Calculated properties

PBEsol gives monoclinic PbAg2SiSTe3 (Cm) an electron effective mass m* of 0.44 mₑ.

PET-OMat-S (machine-learned potential) gives hexagonal Mg2ZnBN3 (P63/mmc) a bulk modulus B0 of 109 GPa.

PBEsol gives Sc3SiO (P4/mbm) a Debye temperature (elastic) of 562.7 K.

vdW-DF2 predicts that trigonal BaSrAu2P2 (P-3m1) has a bulk modulus B0 of 50 GPa.